First-principles data

compound & symmetry & method & result \\
\hline
Ge3S2Se4 & P3m1, trigonal & rVV10 & incompressibility 38 GPa \\
InSi & Cmcm, orthorhombic & r²SCAN-L & average volume per atom 22.4 Å3/atom \\